Computed values

ScGa₃O₆ (R-3, No. 148) (R-3 order with 50% unlike pairs) was studied in DFT-PBE, where its CBM effective mass equals 0.29 mₑ.

SnC₇ (P-43m, No. 215) was studied in GFN1-xTB (tight binding), where its CBM effective mass equals 0.43 mₑ.

Within GLLB-SC, InBr (Cmcm) is found to have a CBM effective mass of 0.26 mₑ.

Within optB88-vdW, KTaO3 (Pm-3m) is found to have a CBM effective mass of 0.41 mₑ. When it is measured, the electron mass is 0.5 m_e (density-of-states, degenerate n-type, Schottky barrier tunnelling).

TiSi3O8 (R3m) was studied in DFT (LDA) (remark: doubtful: the result may have an error that comes from the set-up or the analysis), where its CBM effective mass equals 4.48 mₑ.

NbTaY₂O₈ (P2, No. 3) was studied in vdW-DF2, where its CBM effective mass equals 3.71 mₑ.

Within DFT-PBEsol, InGa5N6 (P3m1) is found to have a CBM effective mass of 0.13 mₑ.

ZnCdMg₂Se₄ (Pm, No. 6) was studied in DFT (LDA), where its CBM effective mass equals 0.11 mₑ.